{"compound": "CS2SeY4", "space_group": "P2/m, no. 10", "system": "I substitutional on S (IS) (site 2 of 2), 1 out of 8", "method": "PBEsol", "substitution energy [eV]": 1.76}
{"compound": "LaCu2Sb2Se2O4", "space_group": "Fmmm", "system": "Cd substituting for Cu, 1 in 6", "method": "r2SCAN+rVV10", "substitution energy [eV]": -0.33}
{"compound": "AsCu3Te4", "space_group": "Pmn2_1, no. 31", "system": "Sb substitutional on As (SbAs), 1 out of 4", "method": "HSE06", "substitution energy [eV]": -0.22}
{"compound": "AlCl3", "system": "Sn substituting for Al in a sheet, 1 in 8", "method": "PET-OMat-S+D3(BJ) (machine-learned potential)", "substitution energy [eV]": 2.97}
{"compound": "Mn4MoTi", "space_group": "F-43m, no. 216", "system": "Cu substitutional on Mn (CuMn), 1 out of 16", "method": "PBEsol", "substitution energy [eV]": 0.65}
{"compound": "ordered In1.5Al0.5NAs", "space_group": "Cm, no. 8", "system": "Ge substitutional on In (GeIn) (next to 1 N), 1 out of 12", "method": "r2SCAN", "substitution energy [eV]": -0.10}
{"compound": "W", "space_group": "Im-3m, no. 229", "system": "substitutional Na impurity (NaW), 1 out of 32", "method": "r2SCAN", "substitution energy [eV]": 3.87}
{"compound": "HfSe4Te", "system": "Cl substitutional on Se (ClSe) (next to 2 Hf and 1 Te) in a sheet, 1 out of 24", "method": "AM05", "remark": "doubtful: it includes the strain energy of another functional's geometry", "substitution energy [eV]": -0.21}
{"compound": "Ag2SrTe2", "space_group": "I4/mmm, no. 139", "system": "As substitutional on Te (AsTe), 1 out of 18", "method": "LDA", "remark": "doubtful: it includes the strain energy of another functional's geometry", "substitution energy [eV]": 0.82}
{"compound": "β-AuTi3", "system": "Zn substitutional on Ti (ZnTi), 1 out of 24", "method": "r2SCAN", "substitution energy [eV]": 0.81}
{"compound": "IrPt3", "space_group": "Pm-3m, no. 221", "system": "Ni substitutional on Ir (NiIr), 1 out of 8", "method": "r2SCAN+rVV10", "substitution energy [eV]": -0.42}
{"compound": "In2N7Sc2Y3", "space_group": "Imm2, no. 44", "system": "Cd substitutional on In (CdIn) (site 2 of 2), 1 out of 4", "method": "PBEsol", "substitution energy [eV]": 1.75}